Computed values

HSE06 ΔSCF on r2SCAN+rVV10 geometries gives a surface Si atom (bonded to 3 C, and to C and Zn of the adsorbate; 0.1 Å below the adsorbate-free surface's top heavy atom) beside reacted ZnEt2 (split into C2H5Zn (on C and Si) and C2H5 (on Si)) on bare (11$\bar{2}$0) face of 4H-SiC (surface coverage 0.93 nm⁻²) (remark: its lab check passed, but had no case like this; other products may be lower) a BE(Si 2p3/2) relative to E$_{vac}$ of the surface prior to adsorption (single-line experimental calibration) of 105.62 eV and a ΔE$_{B}$(Si 2p3/2) relative to the substrate line of 0.06 eV.